Calculated properties

Compound  Space group  Functional  Largest spin moment on one atom [μB]
orthorhombic Fe1 Ge2 K2 O6  No. 20  PBE+U  3.710